Crystal, Theory, Remark, Result
"Na(110)/Nb2GaC(0001), fit 3", r²SCAN+rVV10, -, interfacial work of separation 1.40 J/m^2; closest atomic contact across the interface 3.09 Å; contact potential difference (CPD) -1.87 eV
Pa-3 MgTe2(100) on P-421m BaS3(001), r²SCAN+rVV10, -, interfacial work of separation 0.646 J/m^2; closest atomic contact across the interface 2.56 Å; interface dipole (ID) 0.0785 eV
V(110)–TiAl-terminated Ti3AlN(001) interface, r²SCAN+rVV10, -, interfacial work of separation 3.74 J/m^2; work of adhesion W_ad (at most 2γ_metal) 3.74 J/m^2; contact angle 73.7 °; metal–substrate distance 2.24 Å
In(001)/Zr2Si(001), r²SCAN+rVV10, -, interfacial work of separation 2.55 J/m^2; closest atomic contact across the interface 3.01 Å; contact potential difference (CPD) -0.0455 eV
P6/mmm ZrB2(0001) on Fm-3m Pt(111), r²SCAN+rVV10, -, interfacial work of separation 6.05 J/m^2; closest atomic contact across the interface 2.56 Å; contact potential difference (CPD) -1.18 eV
Fm-3m CrN(100) on P42/mnm MgF2(101), r²SCAN+rVV10, -, interfacial work of separation 1.02 J/m^2; closest atomic contact across the interface 2.05 Å; interface dipole (ID) 0.0505 eV
cubic CdS(110)/Rb2Se(110), r²SCAN+rVV10, -, interfacial work of separation 0.673 J/m^2; closest atomic contact across the interface 2.64 Å; interface dipole (ID) 2.23 eV
Fd-3m Pd13Te3(100) on P4/mmm Sr2Nb5O9(001), r²SCAN+rVV10, -, interfacial work of separation 1.56 J/m^2; closest atomic contact across the interface 2.17 Å; contact potential difference (CPD) 2.98 eV
P63/mmc ZrNi3(0001) on I4/mmm MoSi2(110), r²SCAN+rVV10, -, interfacial work of separation 4.14 J/m^2; closest atomic contact across the interface 2.42 Å; contact potential difference (CPD) 0.530 eV
"PdCoO2(0001)/TmOI(001), fit 2", r²SCAN+rVV10, this method failed a lab check: work of separation, interfacial work of separation 1.22 J/m^2
KF(100)/B6O(01-12), r²SCAN+rVV10, -, interfacial work of separation 0.940 J/m^2; closest atomic contact across the interface 1.50 Å; interface dipole (ID) -3.64 eV
I4/mmm Ba4Sb2O(001) on P-421m BaTe3(001), r²SCAN+rVV10, -, interfacial work of separation 0.692 J/m^2; closest atomic contact across the interface 2.86 Å; interface dipole (ID) -1.21 eV